When tetragonal CsTlTcFCl5 (P4_2mc) is calculated with HSE06 (remark: doubtful: it includes the strain energy of another functional's geometry), the total energy with respect to the Imm2-ordered phase is -2.540 meV/atom. We ran HSE06 on monoclinic Na3BrI2 (Cc) (remark: doubtful: it includes the strain energy of another functional's geometry) and found that its total energy with respect to the Imm2-ordered phase is -0.600 meV/atom. We ran HSE06 on monoclinic Al5P2AsSb2 (Cc) and found that its total energy with respect to the Imm2-ordered phase is -3.783 meV/atom. We ran r2SCAN on monoclinic CsRbNa2SeS (Pm) and found that its total energy with respect to the Imm2-ordered phase is -0.851 meV/atom. We ran MS1 on monoclinic Cu2GeTe3 (Cm) (atomic ordering with Cm symmetry) (remark: doubtful: it includes the strain energy of another functional's geometry) and found that its total energy with respect to the Imm2-ordered phase is 41.43 meV/atom. We ran PBEsol on Cd3S2Te (Cm) (P1 order) (remark: doubtful: it relaxed to a cell whose proportions differ from the given one's by over 8%) and found that its total energy with respect to the Imm2-ordered phase is 11.54 meV/atom. When monoclinic Pb4Se3Te (P2/c) is calculated with MACE-MPA-0 (machine-learned potential), the total energy with respect to the Imm2-ordered phase is -9.670 meV/atom. When triclinic CsRbCd2SbAs (P1) is calculated with HISS (remark: doubtful: it includes the strain energy of another functional's geometry), the total energy with respect to the Imm2-ordered phase is 0.557 meV/atom. We ran HSE06 on orthorhombic SrPbHf2O6 (strontium lead hafnium oxide) (Pmma) (Pmma configuration, 33% heteroatomic pairs) (remark: doubtful: it includes the strain energy of another functional's geometry) and found that its total energy with respect to the Imm2-ordered phase is 0.656 meV/atom. We ran r²SCAN+SOC on monoclinic Pb2CdS2Se (C2) (remark: doubtful: it includes the strain energy of another functional's geometry) and found that its total energy with respect to the Imm2-ordered phase is 2.061 meV/atom. We ran MS2 on orthorhombic NbVN2 (niobium vanadium nitride) (Fdd2) (remark: doubtful: it includes the strain energy of another functional's geometry) and found that its total energy with respect to the Imm2-ordered phase is 6.441 meV/atom. When monoclinic MgCd2Zn2O5 (magnesium cadmium zinc oxide) (Cc) is calculated with HSE06, the total energy with respect to the Imm2-ordered phase is 5.113 meV/atom. We ran MACE-MPA-0 (machine-learned potential) on Y2Sc2InN5 (Immm) and found that its total energy with respect to the Imm2-ordered phase is 5.673 meV/atom. When monoclinic Cd2SnZn2Te5 (cadmium tin zinc telluride) (Cc) is calculated with HSE06 (remark: doubtful: it includes the strain energy of another functional's geometry), the total energy with respect to the Imm2-ordered phase is -1.918 meV/atom. We ran TPSS on orthorhombic LaYAl2O6 (lanthanum yttrium aluminum oxide) (Pmma) (Pmma configuration, 67% heteroatomic pairs) (remark: doubtful: it includes the strain energy of another functional's geometry) and found that its total energy with respect to the Imm2-ordered phase is 3.238 meV/atom. When monoclinic Hg3S2Te (Cc) (atomic ordering with P1 symmetry) is calculated with TPSS (remark: doubtful: it includes the strain energy of another functional's geometry), the total energy with respect to the Imm2-ordered phase is -1.719 meV/atom. When triclinic InPd4BiSb2 (indium palladium bismuth antimonide) (P1) is calculated with LDA (remark: doubtful: it includes the strain energy of another functional's geometry), the total energy with respect to the Imm2-ordered phase is -7.652 meV/atom. We ran HSE06 on monoclinic KNaCu2S2 (potassium sodium copper sulfide) (Cm) (Cm configuration, 64% heteroatomic pairs) (remark: doubtful: it includes the strain energy of another functional's geometry) and found that its total energy with respect to the Imm2-ordered phase is 0.045 meV/atom. When monoclinic ZrTiAs2Se2 (C2/m) is calculated with LDA (remark: doubtful: it includes the strain energy of another functional's geometry), the total energy with respect to the Imm2-ordered phase is 0.797 meV/atom. We ran HSE06 on monoclinic LiGe2P3 (Cm) (remark: doubtful: it includes the strain energy of another functional's geometry) and found that its total energy with respect to the Imm2-ordered phase is 76.84 meV/atom. When NiSi2P3 (Cm) (Cm order) is calculated with LDA (remark: doubtful: it includes the strain energy of another functional's geometry), the total energy with respect to the Imm2-ordered phase is 45.00 meV/atom. When monoclinic Rb2PdSSe (C2/m) (C2/m configuration, 100% heteroatomic pairs) is calculated with PBEsol, the total energy with respect to the Imm2-ordered phase is 0.687 meV/atom. We ran LDA on monoclinic W2SSe3 (Cm) (remark: doubtful: it includes the strain energy of another functional's geometry) and found that its total energy with respect to the Imm2-ordered phase is -0.643 meV/atom. We ran LDA on monoclinic UCo2Ni2In intermetallic (Pm) (remark: doubtful: it includes the strain energy of another functional's geometry) and found that its total energy with respect to the Imm2-ordered phase is -2.580 meV/atom. We ran TM on orthorhombic SbAs (Pmma) (Pmma configuration, 33% heteroatomic pairs) (remark: doubtful: it includes the strain energy of another functional's geometry) and found that its total energy with respect to the Imm2-ordered phase is 77.06 meV/atom. We ran AM05 on orthorhombic Al5N3PAs (C222) (remark: doubtful: it includes the strain energy of another functional's geometry) and found that its total energy with respect to the Imm2-ordered phase is -0.306 meV/atom. We ran HSE06 on TiMoTaC3 (C2/m) (remark: doubtful: it includes the strain energy of another functional's geometry) and found that its total energy with respect to the Imm2-ordered phase is 3.567 meV/atom. When tetragonal Ba5Sr3Ca2Zn2 intermetallic (I4mm) (I4mm configuration, 47% heteroatomic pairs) is calculated with r²SCAN+SOC (remark: doubtful: it includes the strain energy of another functional's geometry), the total energy with respect to the Imm2-ordered phase is -9.003 meV/atom. When triclinic Nb2W2CN2 (P1) is calculated with HSE06 (remark: doubtful: it includes the strain energy of another functional's geometry), the total energy with respect to the Imm2-ordered phase is -19.94 meV/atom. When Ag3Pd5 (C2/m) (C2/m order with 46% unlike pairs) is calculated with vdW-DF3-opt2 (remark: doubtful: it includes the strain energy of another functional's geometry), the total energy with respect to the Imm2-ordered phase is -9.026 meV/atom. We ran PBEsol on monoclinic La4Pt2Pd2As3P (Cm) (atomic ordering with Cm symmetry) and found that its total energy with respect to the Imm2-ordered phase is -6.830 meV/atom. When Ge2SnSSe2 (C2) (C2 order with 50% unlike pairs) is calculated with LDA (remark: doubtful: it relaxed to a cell whose proportions differ from the given one's by over 8%), the total energy with respect to the Imm2-ordered phase is -2.011 meV/atom.